Calculated properties

| Crystal | Symmetry | Theory | Bulk modulus B0 [GPa] |
|---|---|---|---|
| Co4Ni7PdH | P4/mmm | r2SCAN meta-GGA | 215 |